Calculated properties

* reaction Ir(MeCp)(chd)* → Ir(cyclo[CH2CHCHCHCHCH])(MeCp)* + H* on Ir(111), chd: 1,3-cyclohexadiene: rev-vdW-DF2 (remark: this method puts whole depositions too far uphill) ΔE of reaction with adsorbates at infinite separation -2.83 eV
* loss of the cyclic C(CH2)CHCHCHCH ligand from adsorbed Rh(cyclo-C(CH2)CHCHCHCH) to the Rh(111) surface, leaving Rh*: rev-vdW-DF2 (remark: this method puts whole depositions too far uphill) ΔE of reaction with adsorbates at infinite separation 0.00 eV
* amorphous Ta2O5 surface bearing 4.7 OH groups per nm², reaction O-H* + HfCpCl3 → O-Hf(C5H5)Cl2* + HCl (HfCpCl3 = trichloro(cyclopentadienyl)hafnium), 1.27 nm² supercell: rev-vdW-DF2//r²SCAN+rVV10 (remark: not checked against measurements; one patch of a glass that a learned potential made; other bonds change too; the slab has a lower form) reaction energy with the products still adsorbed, referenced to the separated reactants -1.14 eV, ΔE, separated reactants → separated products -0.67 eV, desorption energy of the gaseous by-product 0.48 eV
* reaction chain-C6* → CCCC* + C2* on Si-terminated IrSi(011) (axes b < a < c), chain-C6: a chain of bare carbon atoms: rev-vdW-DF2 (remark: not checked against measurements) ΔE of reaction with adsorbates at infinite separation 0.62 eV
* MoO(NH2)* rearrangement to Mo(NH)(OH)* over Mo/N-terminated β-Mo2N(001): RPBE//rev-vdW-DF2 (remark: this method puts whole depositions too far uphill) ΔE of reaction with adsorbates at infinite separation 0.62 eV
* Ge(100)-(2×1), with one Cl on each dimer atom, etch step (*Ge)2(*GeCl)GeCl + H(g) → (*Ge)2GeHCl + *GeCl• (H• breaking the Ge-Ge dimer bond), 1.28 nm² cell: HSE06-D3(BJ)//r²SCAN+rVV10 with a ωB97M-V cluster correction (remark: not checked against measurements) energy of reaction, separated reactants to product -1.50 eV
* *SiH → *H + *Si on Mo(110), Si precoverage 14.3 atoms/nm², surface cell area 1.12 nm²: RPBE//rev-vdW-DF2 (remark: not checked against measurements; the surface itself rearranges; the layer rearranges into a higher form than its reference, and a lower one may exist) ΔE of reaction with adsorbates at infinite separation -0.27 eV
* amorphous SiO2 with 4.1 OH groups per square nanometer, reaction O-H* + (O)2Hf(NEtMe)2* → (O)3Hf(NEtMe)* + HNEtMe (later ligand exchange; following O-H* + Hf(NEtMe)4 → O-Hf(NEtMe)3* + HNEtMe and then O-H* + O-Hf(NEtMe)3* → (O)2Hf(NEtMe)2* + HNEtMe; the grafted Hf is bonded to two O of the surface), 1.45 nm² surface cell: RPBE//r²SCAN+rVV10 (remark: not checked against measurements; may be largely strain; one patch of a glass that a learned potential made) energy change of reaction, final state = separated products -0.44 eV, reaction energy to the adsorbed products, before desorption -0.65 eV, desorption energy of the gaseous product 0.21 eV
* rebonded SB steps on clean Si(001)-(2×1), reaction C2H4(g) → C2H4* (addition to dangling bonds; one C atom bonds to each site) at two neighbouring rebonded atoms at a step's foot (bare Si and bare Si), 4.73 nm² surface cell: RPBE//r²SCAN+rVV10 (remark: not checked against measurements; a structure isn't fully relaxed; its electronic state is in doubt; the steps were kept buckled, though a level form with spins is lower in some methods) product energy referenced to the separated reactants -1.79 eV
* decomposition CHNH2* → CHNH* + H* over MnP-structured RhSi (011), Si termination, axes b < a < c: optB88-vdW//rev-vdW-DF2 (remark: not checked against measurements) ΔE of reaction with adsorbates at infinite separation -0.17 eV
* reaction N2* → 2 N* on Si-terminated ZrSi2(021) (axes c < a < b): optB88-vdW//rev-vdW-DF2 (remark: not checked against measurements) ΔE of reaction with adsorbates at infinite separation -2.15 eV
* clean TiN(100), reaction [C4H9S]* + TiCl4 → Cl* + [C4H9S]TiCl3* at a full inhibitor layer of butanethiol (bound by BuSH → C4H9S* + ½ H2; 5.6 per nm²), 1.78 nm² supercell: optB88-vdW//r²SCAN+rVV10 (remark: not checked against measurements; in the adsorbed product the ligand only bridges to the surface; other bonds change too; the reference layer relaxed to a lower form) reaction energy with the products still adsorbed, referenced to the separated reactants 1.31 eV
* glassy Y2O3, reaction Y-O + H2O → Y-OH + H-O of one molecule with one Y-O bond, for one 2.32 Å Y–O bond chosen for its low-energy transition state, attacked Y coordinated by 6 O, leaving O by 3 Y, Y–O–Y angles 96° and 131° to that bond: r²SCAN on r²SCAN+rVV10 geometries (remark: the same calculation in r2SCAN+rVV10 missed its lab check on reaction energies; a learned potential made the glass; other bonds change too; the search is unsure in glasses with a metal; the molecule falls apart with no barrier) ΔEr with respect to the isolated gas molecule and the empty glass host (exothermic if < 0) -1.13 eV
* reaction NH3* + I* → NH2* + HI* on Si-terminated TaSi2(10-12): r²SCAN+rVV10//rev-vdW-DF2 (remark: not checked against measurements; the surface itself rearranges) ΔE of reaction with adsorbates at infinite separation 1.01 eV
* reaction Ni(iPr-amd)* → Ni(CH3CH(CH3)NC(CH2)NCH(CH3)CH3)* + H* on Ni/Si-terminated NiSi(111), iPr-amd: N,N'-diisopropylacetamidinate: RPBE//rev-vdW-DF2 (remark: this method puts whole depositions too far uphill) ΔE of reaction with adsorbates at infinite separation 0.37 eV
* F atom transfer from adsorbed SiFI to the Si-terminated Mo3Si(110) surface, leaving SiI*: rev-vdW-DF2 (remark: not checked against measurements) ΔE of reaction with adsorbates at infinite separation 0.26 eV
* elementary step CH2C(C)C(C)CH* + * → CH2CC* + CHCC* on Ru(10-11): r²SCAN+rVV10//rev-vdW-DF2 (remark: not checked against measurements) ΔE of reaction with adsorbates at infinite separation -0.31 eV
* the reaction SiN(CH3)2* + H* → HN(CH3)2* + Si* on Si-terminated NiSi2(111): RPBE//rev-vdW-DF2 (remark: not checked against measurements) ΔE of reaction with adsorbates at infinite separation -0.16 eV
* the reaction Ti(N(CH3)2)* → Ti(CH3NCH2)* + H* on Si-terminated C49-TiSi2(021) (axes a < c < b): r²SCAN+rVV10//rev-vdW-DF2 (remark: this method puts whole depositions too far uphill) ΔE of reaction with adsorbates at infinite separation 0.11 eV
* the reaction BHF2* → BF2* + H* on W(110): r²SCAN+rVV10//rev-vdW-DF2 (remark: not checked against measurements) ΔE of reaction with adsorbates at infinite separation 0.00 eV
* reaction Al(C2H5)2(MeCp)* → Al(C2H5)2* + (MeCp)* on Al/Sc-terminated Al3Sc(111): r²SCAN+rVV10//rev-vdW-DF2 (remark: this method puts whole depositions too far uphill) ΔE of reaction with adsorbates at infinite separation -0.94 eV
* Cu(111) with a terrace Br coverage of 1.1 nm⁻², etch step *Cu + *Br → CuBr(g) (the Cu is an adatom, and takes Br from the terrace), 0.88 nm² surface cell: r²SCAN+rVV10 (remark: not checked against measurements) reaction energy with the separated products as the final state 2.92 eV, reaction energy to the adsorbed products, before desorption 0.07 eV, product desorption energy 2.85 eV, ΔEr to the lowest-energy adsorbed product found -0.07 eV, energy to desorb the gaseous product from its lowest-energy adsorbed form found 2.99 eV
* the reaction CH3* → CH2* + H* on Pt(111): rev-vdW-DF2 (remark: not checked against measurements) ΔE of reaction with adsorbates at infinite separation 0.09 eV
* reaction Al(CH2CHCH2)(N(CH3)2)2* → Al(CH2CHCH2)(N(CH3)2)* + N(CH3)2* on Al/Rh-terminated RhAl(110): optB88-vdW//rev-vdW-DF2 (remark: this method puts whole depositions too far uphill) ΔE of reaction with adsorbates at infinite separation 0.31 eV
* monoclinic ZrO2(-111), hydroxylated (4.5 bridging OH per nm²), reaction O-H* + MoOF4 → O-MoOF3* + HF, 1.33 nm² supercell: optB88-vdW//r²SCAN+rVV10 (remark: not checked against measurements) reaction energy with the products still adsorbed, referenced to the separated reactants -2.86 eV
* organosilicate glass (SiCOH) with 25% of the bridging O atoms replaced by CH2 (Si32C16O48H32 supercell), reaction Si-O + HCl → Si-Cl + H-O of one molecule with one Si-O bond, at a typical Si–O–Si linkage of 140°, breaking bond 1.63 Å, target Si bonded to 3 O and 1 C, leaving O to 2 Si: r²SCAN on r²SCAN+rVV10 geometries (remark: the same calculation in r2SCAN+rVV10 missed its lab check on reaction energies; the glass is a bond-switching model; the attacked bond doesn't fully break) ΔEr with respect to the isolated gas molecule and the empty glass host (exothermic if < 0) 1.29 eV
* Co(0001) with 1 ML of H in fcc hollow sites, reaction aniline → C6H6N* + H* (by C-H scission), 0.84 nm² supercell: RPBE//r²SCAN+rVV10 (remark: not checked against measurements) reaction energy with the products still adsorbed, referenced to the separated reactants 2.86 eV
* reaction CH2C(CH2)NC(CH3)NCCH2* → CH3C(N)NC(CH2)CH2* + CH2C* on Ni-terminated δ-Ni2Si(100) (axes b < a < c): RPBE//rev-vdW-DF2 (remark: not checked against measurements) ΔE of reaction with adsorbates at infinite separation -0.23 eV
* a-InGaZnO4 surface, OH coverage 6.9 nm⁻², etch step *In + *OH + HF(g) + NH3(g) → *In-F + H2O(g) + NH3(g) (HF turning OH into H2O, with NH3 as the proton's relay, with its F going to In), 1.16 nm² surface cell: ωB97M-V//r²SCAN+rVV10 (remark: not checked against measurements; one patch of a glass that a learned potential made; other bonds change too; the surface is metastable, as it has a lower form) E_rxn, isolated reactants to isolated products -0.21 eV
* NiCl2* + Al* → AlCl* + NiCl* on the Al/Ni-terminated NiAl(110) surface: rev-vdW-DF2 (remark: this method puts whole depositions too far uphill) ΔE of reaction with adsorbates at infinite separation -0.94 eV
* amorphous HfO2 surface bearing 6.7 OH groups per nm², reaction [C4H9S]* + HfCp2Me2 → Me* + [C4H9S]Hf(C5H5)2Me (HfCp2Me2 = bis(cyclopentadienyl)dimethylhafnium) at a full inhibitor layer of butanethiol (bound by BuSH + OH* → C4H9S* + H2O; 3.3 per nm²), 1.19 nm² supercell: r²SCAN+rVV10 (remark: not checked against measurements; one patch of a glass that a learned potential made) reaction energy with the products still adsorbed, referenced to the separated reactants 0.28 eV
* reaction SiBr* + H* → HBr* + Si* on Si-terminated tetragonal MoSi2(112): r²SCAN+rVV10//rev-vdW-DF2 (remark: not checked against measurements; the surface itself rearranges) ΔE of reaction with adsorbates at infinite separation 1.43 eV